1. Cu1 Ir1 Nb1 W1 (space group Pmm2): WC calculated band gap 0.0 eV